At the hybrid DFT (HSE06) level, LaPt3Zn2 (No. 191) shows a frequency of the lowest Γ-point optical mode (negative values denote imaginary frequencies) of -32.48 cm^-1.

At the hybrid DFT (HSE06) level, Cu2HgSnTe4 (No. 121) (+0.75% shear, axes [110] and [001]) shows a theoretical min. direct gap of 0.363 eV.

At the WC level, hafnium germanate (No. 12) (remark: doubtful: it includes the strain energy of another functional's geometry) shows a heat of formation of -2.57 eV per atom.

According to DFT-PBEsol, ZrSe (No. 194) (remark: doubtful) has a λ of 0.406.